Computed values

Calculations on In on Zn's site next to a vacancy of Zn in zinc-blende ZnSe [F-43m] (charge -1, atom: Se with 3 Zn at 2.38 to 2.39 Å, 2.3 Å from the defect) with PBEsol ΔSCF on r²SCAN geometries (remark: such values missed their lab check, which had only other elements) yield a Se 3d core-level binding energy shift from the defect-free crystal of -1.00 eV.